DFT results

compound; case; theory; remark; equivalent sphere diameter above which it is more stable than the rutile (P42/mnm) phase (at that phase's density) [nm]
a Wulff-shaped particle of α-PbO2-type (Pbcn) TiO2; bare, from bulk and surface energies alone; r2SCAN+rVV10; "this method missed its lab check; probably wrong, as the bulk phases come out in the wrong order"; 23